Simulation summary

At the r²SCAN+rVV10 level, tetragonal La4ScTe5 [#139] shows a NN Sc–Te separation of 2.91 angstrom and a NN La–Te separation of 3.20 angstrom.
According to r2SCAN meta-GGA, cubic MoTa2V [#225] has a NN Ta–Mo separation of 2.78 angstrom and a NN Ta–V separation of 2.78 angstrom.
At the r2SCAN meta-GGA level, monoclinic Mg4PtRh [#12] shows a NN Mg–Rh separation of 2.67 angstrom and a NN Mg–Pt separation of 2.69 angstrom.
According to r²SCAN+U, orthorhombic HfMn2O8Ta [#65] has a NN Mn–O separation of 1.94 angstrom, a NN Ta–O separation of 1.97 angstrom and a NN Hf–O separation of 2.06 angstrom.
At the r2SCAN meta-GGA level, triclinic Na2O7S2 [#2] shows a NN S–O separation of 1.44 angstrom and a NN Na–O separation of 2.32 angstrom.
At the r2SCAN meta-GGA level, LiCo6Ge6 [P6/mmm] shows a NN Co–Ge separation of 2.38 angstrom and a NN Li–Ge separation of 2.50 angstrom.
At the r2SCAN meta-GGA level, monoclinic B2HgO6Sr2 [#12] shows a NN B–O separation of 1.35 angstrom, a NN Hg–O separation of 2.28 angstrom and a NN Sr–O separation of 2.60 angstrom.
According to r2SCAN meta-GGA, cubic AlGaLaSc [#216] has a NN La–Ga separation of 3.11 angstrom, a NN Sc–Al separation of 3.11 angstrom and a NN Sc–Ga separation of 3.11 angstrom.
According to r²SCAN+U, orthorhombic CeCl4Cs [#63] has a NN Ce–Cl separation of 2.68 angstrom and a NN Cs–Cl separation of 3.50 angstrom.
At the r²SCAN+rVV10 level, tetragonal ClPS2Sr4 [#139] shows a NN Sr–P separation of 2.92 angstrom, a NN Sr–Cl separation of 3.03 angstrom and a NN Sr–S separation of 3.03 angstrom.
At the r2SCAN meta-GGA level, orthorhombic K3LiO7P2 [#20] shows a NN P–O separation of 1.52 angstrom, a NN Li–O separation of 1.96 angstrom and a NN K–O separation of 2.67 angstrom.
At the r2SCAN meta-GGA level, hexagonal GaNTaTi [#187] shows a NN Ti–N separation of 2.07 angstrom, a NN Ta–N separation of 2.18 angstrom, a NN Ti–Ga separation of 2.76 angstrom and a NN Ta–Ga separation of 2.80 angstrom.
According to r²SCAN+rVV10, rhombohedral BiISr2 [#166] has a NN Sr–Bi separation of 3.29 angstrom and a NN Sr–I separation of 3.58 angstrom.
At the r2SCAN meta-GGA level, hexagonal LaPt2Rh3 [#191] shows a NN Rh–Pt separation of 2.66 angstrom and a NN La–Pt separation of 3.08 angstrom.
According to r²SCAN+rVV10, monoclinic C16H14Cl2CuN4S2 [#14] has a NN C–H separation of 1.08 angstrom, a NN C–N separation of 1.33 angstrom, a dNN(C–C) of 1.38 angstrom, a NN C–S separation of 1.74 angstrom, a NN Cu–N separation of 1.98 angstrom and a NN Cu–Cl separation of 2.25 angstrom.
According to r2SCAN meta-GGA, EuGeRuO6 [P312] has a NN Ge–O separation of 1.89 angstrom, a NN Ru–O separation of 1.94 angstrom and a NN Eu–O separation of 2.36 angstrom.
According to r2SCAN meta-GGA, Mo2CuGa5 [P-4m2] has a NN Cu–Ga separation of 2.59 angstrom, a dNN(Ga–Ga) of 2.59 angstrom and a NN Mo–Ga separation of 2.61 angstrom.
At the r²SCAN+U level, RbMn3O6 [C2/m] shows a NN Mn–O separation of 1.88 angstrom and a NN Rb–O separation of 2.88 angstrom.
At the r²SCAN+rVV10 level, monoclinic Br3FRu [#13] shows a NN Ru–F separation of 2.06 angstrom and a NN Ru–Br separation of 2.35 angstrom.
At the r2SCAN meta-GGA level, orthorhombic MoNi3Ti4 [#47] shows a NN Ti–Ni separation of 2.55 angstrom and a NN Ti–Mo separation of 2.63 angstrom.
At the r²SCAN+rVV10 level, orthorhombic Cs2LiLuSb2 [#72] shows a NN Lu–Sb separation of 2.96 angstrom, a NN Li–Sb separation of 3.02 angstrom and a NN Cs–Sb separation of 3.81 angstrom.
According to r2SCAN meta-GGA, Ca2AlNbO6 [P21/c] has a NN Al–O separation of 1.91 angstrom, a NN Nb–O separation of 1.98 angstrom and a NN Ca–O separation of 2.35 angstrom.
According to r2SCAN meta-GGA, orthorhombic Co6ScTi5 [#71] has a NN Ti–Co separation of 2.54 angstrom and a NN Sc–Co separation of 2.65 angstrom.
At the r²SCAN+U level, monoclinic HgNiO6Pu [#15] shows a NN Ni–O separation of 1.86 angstrom, a NN Pu–O separation of 1.88 angstrom and a NN Hg–O separation of 2.01 angstrom.